{"formula": "La2Ta3O8S2", "sg": "Pnnm", "case": "Cl on O's site, site 8h at 0.06 0.4 0.26", "xc": "r2SCAN with HSE06 band edges", "remark": "further charges may be stable", "N_unpaired (q = +1)": 0.00, "N_unpaired (q = 0)": 1}